Calculated properties

polar orthorhombic (Pca21) Hf0.5Zr0.5O2 with Sr on 3.12% of the cation sites and compensating vacancies on 1.56% of the O sites, (001) film at -1% biaxial strain, one quasi-random Zr16Hf15SrO63 cell, lowest unconstrained path found for polarization reversal in 32 formula units | r²SCAN+rVV10 | volume per cation at the transition state: 33.46 Å³ | calculated band-gap energy (at the transition state): 4.20 eV